Computed values

- free-standing (-101) slab of monoclinic (P21/c) Hf0.5Zr0.5O2 with 8 cation layers, Hf and Zr in alternate planes, with 3 NH3 taken up on each face per 35 Å² cell: r²SCAN+rVV10 (remark: not checked against measurements; some molecules are loosely bound and turn easily; sensitive to the arrangement of H; the k-mesh can miss a band edge) EA (bulk band edge, mean of both faces) 0.60 eV
- vacuum-separated HfO2 (110) slab containing 8 cation planes and constructed from the non-centrosymmetric orthorhombic structure (space group Pca2_1), polar axis c, with 1 NH3 taken up on each face per 36 Å² cell: r²SCAN+rVV10 (remark: not checked against measurements; sensitive to the arrangement of H; the k-mesh can miss a band edge) EA (bulk band edge, mean of both faces) 1.32 eV
- unsupported 6-cation-layer ZrO2 (001) slab cleaved from the tetragonal P42/nmc phase, indexed on a 3.6 × 3.6 × 5.2 Å cell, with 2 × (O replaced by NH) on each face per 26 Å² cell: one-shot HSE06 on r²SCAN+rVV10 orbitals and geometries (remark: not checked against measurements; sensitive to the arrangement of H; the k-mesh can miss a band edge) EA (bulk band edge, mean of both faces) 1.08 eV